Simulation summary

## Cr4NiB4H (space group Imm2)
r2SCAN meta-GGA results
magnetization M: 0.00 Bohr magnetons per atom

## PtVO4 (space group I41md)
r²SCAN+rVV10 results
magnetization M: 0.00 Bohr magnetons per atom

## AgBiOI2 (space group P21/m)
r²SCAN+rVV10 results
magnetization M: 0.00 Bohr magnetons per atom

## Au6IBr3 (space group Cmcm)
r2SCAN meta-GGA results
magnetization M: 0.00 Bohr magnetons per atom

## Ni8O9 (space group I4/mmm)
r²SCAN+U results
remark: the magnetic order is undecided
magnetization M: 0.14 Bohr magnetons per atom

## Rb2In3 (space group I4/mmm)
r2SCAN meta-GGA results
magnetization M: 0.00 Bohr magnetons per atom

## TlCrCl3 (space group Cmcm)
DFT (PBE) results
magnetization M: 0.00 Bohr magnetons per atom

## NaCuMnSe2 (space group P63mc)
r2SCAN meta-GGA results
magnetization M: 0.00 Bohr magnetons per atom

## MgNiSb (space group P4/nmm)
r²SCAN+rVV10 results
magnetization M: 0.00 Bohr magnetons per atom

## ScMn4P2 (space group P42/mnm)
r2SCAN meta-GGA results
magnetization M: 0.00 Bohr magnetons per atom

## Eu2OI2 (space group Ibam)
r2SCAN meta-GGA results
remark: the magnetic order is undecided
magnetization M: 2.80 Bohr magnetons per atom

## rock-salt calcium sulfide (space group Fm-3m)
HSE06 hybrid DFT results
magnetization M: 0.00 Bohr magnetons per atom